Computed values

With LAK, we obtain for NaCl-type zirconium monoarsenide (relaxed using the r2SCAN functional) (remark: the lattice has imaginary phonons at 295 K in one or more functionals) a ballistic-limit conductance per cross-sectional area, current crossing the (001) plane of 0.638 ×10¹⁵ S/m², a ballistic-limit conductance per cross-sectional area, current crossing the (110) plane of 0.731 ×10¹⁵ S/m² and a ballistic-limit conductance per cross-sectional area, current crossing the (111) plane of 0.775 ×10¹⁵ S/m².
With ωB97X-D3(BJ), we obtain for gaseous benzotriazole⁺ (doublet, cation of: benzotriazole) a C-H bond distance of 1.093 Å, a shortest C–C bond distance of 1.367 Å, a longest C–C bond distance of 1.440 Å, a shortest carbon–nitrogen bond length of 1.317 Å, a longest C–N bond length of 1.410 Å and a N-H bond distance of 1.014 Å.